Calculated properties

Compound & Space group & System & Functional & Result \\
\hline
SnSi$_2$ & I-4m2 & (100) surface, 6.2 Å film, hydrogen-capped & PBE & z$_{max}$ − z$_{min}$ of the non-H nuclei in the slab 4.206 Å; minimum interatomic distance excluding H atoms 2.358 Å \\
lithium hexafluorohafnate (Li$_2$HfF$_6$) & P-31m & - & PET-MAD-S 1.6 (machine-learned potential) & formation enthalpy -3.73 eV per atom \\